| Formula | Symmetry | System | Functional | Result |
|---|---|---|---|---|
| Cd4ZnSeS4 | Cm | -1.2% uniaxial strain along [010] | SevenNet-l3i5 (machine-learned potential) | E(ε) − E(0) 0.533 meV per atom; axial stress under uniaxial loading (tensile positive) -0.556 GPa |
| rock-salt KF | - | -1% uniaxial strain along [001] | PET-OMAD-S+D3(BJ) (machine-learned potential) | E(ε) − E(0) 0.455 meV per atom; axial stress under uniaxial loading (tensile positive) -0.832 GPa |
| Sn2PbSi | Pmm2 | -0.75% biaxial strain in the (001) plane | GGA-PBE | E(ε) − E(0) 0.689 meV per atom; direction-averaged in-plane stress σip (positive for tension) -0.446 GPa |
| Hf2NbTa2C5 | Imm2 | +1.5% shear strain between [100] and [001] | r²SCAN | E(ε) − E(0) 2.170 meV per atom; τ 3.974 GPa |
| Fe9Co5Ni2 | P4/mmm | -1.2% uniaxial strain along [100] | MEAM (force field) | E(ε) − E(0) 0.327 meV per atom; axial stress under uniaxial loading (tensile positive) -0.767 GPa |
| CdHg2S3 | Cm | -1% biaxial strain in the (100) plane | PBEsol+D3(BJ) | E(ε) − E(0) 1.420 meV per atom; direction-averaged in-plane stress σip (positive for tension) -0.934 GPa |
| R-phase BiFeO3 | - | +3.6% biaxial strain in the (0001) plane, other dimensions held | MACE-MPA-0 (machine-learned potential) | E(ε) − E(0) 30.34 meV per atom; direction-averaged in-plane stress σip (positive for tension) 9.392 GPa |
| Ti4PtSi3 | Pm | -3% uniaxial strain along [001] | SevenNet-l3i5 (machine-learned potential) | E(ε) − E(0) 3.373 meV per atom; axial stress under uniaxial loading (tensile positive) -2.251 GPa |
| Pb2HfTiO6 | Pmm2 | +1.6% biaxial strain in the (001) plane | MACE-MPA-0 (machine-learned potential) | E(ε) − E(0) 4.596 meV per atom; direction-averaged in-plane stress σip (positive for tension) 3.379 GPa |
| Sc2TaNbO8 | P2 | +2.4% uniaxial strain along [100] | LDA | E(ε) − E(0) 3.056 meV per atom; axial stress under uniaxial loading (tensile positive) 3.794 GPa |
| Ge4Si | Imma | -3% biaxial strain in the (010) plane, other dimensions held | Tersoff (force field) | E(ε) − E(0) 26.83 meV per atom; direction-averaged in-plane stress σip (positive for tension) -6.935 GPa |
| Hf2Zr3O10 | C2/m | +4.5% shear strain between [001] and [010] | r²SCAN | E(ε) − E(0) 5.058 meV per atom; τ 3.330 GPa |
| In5P3As2 | R3m | +1.5% uniaxial strain along [0001], other dimensions held | GFN1-xTB (tight binding) | E(ε) − E(0) 1.872 meV per atom; axial stress under uniaxial loading (tensile positive) 1.472 GPa |
| InGaAlSb3 | P3m1 | +2% uniaxial strain along [1-100], other dimensions held | GGA-PBEsol | E(ε) − E(0) 2.767 meV per atom; axial stress under uniaxial loading (tensile positive) 1.612 GPa |
| InGaAs2 | Cm | +0.8% uniaxial strain along [010] | GGA-PBEsol | E(ε) − E(0) 0.362 meV per atom; axial stress under uniaxial loading (tensile positive) 0.599 GPa |
| MgZnO2 | P3m1 | +3% biaxial strain in the (0001) plane, other dimensions held | rSCAN | E(ε) − E(0) 19.93 meV per atom; direction-averaged in-plane stress σip (positive for tension) 8.762 GPa |